DFT results

Calculations on FeRh₃Al₂ in P4/mmm, tetragonal (biaxially strained by -0.8% in the (001) plane) with vdW-DF-cx+SOC yield a net magnetic moment of 0.67 μB per atom.
Calculations on Fe2CoNi4 in Imm2 (on the lattice of Fe2PtNi4) with r²SCAN yield a net magnetic moment of 1.53 μB per atom.
With SOGGA11, we obtain for Co3Pt2 in P-3m1 (-0.75% biaxial strain in the (0001) plane) a net magnetic moment of 1.09 μB per atom.
With rMS-RPBEl, we obtain for MnCoCd2 in P4/mmm a net magnetic moment of 1.41 μB per atom.
Calculations on Mn₂Co₄AlGe in P4/mmm, tetragonal with MVS yield a net magnetic moment of 1.30 μB per atom.
Calculations on HfCo2P2 in I4/mmm with WC yield a net magnetic moment of 0.18 μB per atom.
With GGA-PBEsol, we obtain for Mn₅FePt₂Ni₈ in P1̄, triclinic a net magnetic moment of 1.42 μB per atom.
With GGA-PBEsol, we obtain for NpIn₃ in Pm3̄m, cubic a net magnetic moment of 0.00 μB per atom.